With r2SCAN, we obtain for Ba2In2Bi3 (space group C2/m) a computed bandgap energy of 0.00 eV.